Simulation summary

formula  space group  case  method  remark  lattice contribution to the thermal conductivity at 300 K with 1 × 10¹⁷ defects per cm³ [W m⁻¹ K⁻¹]  κ_ph (T = 300 K, n_def = 1 × 10¹⁸ cm⁻³) [W m⁻¹ K⁻¹]  lattice thermal conductivity (LTC) with 1 × 10^19 defects/cm^3 at T = 300 K [W m⁻¹ K⁻¹]  phononic thermal conductivity at 300 K with 1 × 10²⁰ defects per cubic centimeter [W m⁻¹ K⁻¹]  k_L (300 K, defect conc. 1e21 cm⁻³) [W m⁻¹ K⁻¹]
3C-SiC  F-43m, No. 216  Ga_Si center, q = -1, without phonon-carrier scattering  HSE06 (partly with r2SCAN force constants) + T-matrix and Boltzmann transport  the same calculation in r2SCAN missed its lab check on dopants that give free carriers; the defect's scattering is probably a little low; may not be converged in the phonon mesh  539  523  437  261  116